MnFe5Al6 [Cmmm]
functional: DFT (r2SCAN)
bulk modulus: 133 GPa